Computed values

half-Heusler NbIrGe
functional: PBEsol
effective mass of electrons: 0.22 m_e